| Compound | Case | Functional | Remark | Result |
|---|---|---|---|---|
| (110) silicon with a SiO2 overlayer | Si dangling bond (backed by three Si, a centre of the Pb family) near the interface, 1.0 Å into the Si from interface 1 | HSE06 | one site in one model; this method failed its lab check | thermodynamic charge-state transition energy (+1/0) from the top of the silicon valence band 0.08 eV; (+1/0) charge transition level below the CBM of Si 1.05 eV; (+1/0) charge transition level above the VBM of amorphous SiO2 3.61 eV; E_CBM(a-SiO2) − ε(+1/0) 3.86 eV; thermodynamic charge-state transition energy (0/-1) from the top of the silicon valence band 0.93 eV; (0/-1) charge transition level below the CBM of Si 0.20 eV |
| H interstitial close to the Si(001)/Si3N4 interface | 0.5 Å into the Si from interface 1, bonded to 1 N at charge +1, bonded to 2 Si at charge -1 | HSE06 | one site in one model; a metastable level; the H stays a proton, with its electrons on the stack's own atoms; this method missed its lab check | thermodynamic charge-state transition energy (0/-1) from the top of the silicon valence band 0.75 eV; (0/-1) charge transition level below the CBM of Si 0.38 eV; (0/-1) charge transition level above the VBM of amorphous Si3N4 2.26 eV; E_CBM(a-Si3N4) − ε(0/-1) 2.19 eV |
| H interstitial close to the Si(001)/Si4O5N2 interface | 1.3 Å into the Si from interface 1, bonded to 1 Si at charge +1, bonded to 1 Si at charge -1 | HISS | one site in one model; one charge is only metastable; includes a wider rearrangement of the stack; a lower state of another sort isn't counted; not converged with the cell's size; its depth differs with its charge; the same calculation in HSE06 missed its lab check | thermodynamic charge-state transition energy (0/-1) from the top of the silicon valence band -0.05 eV |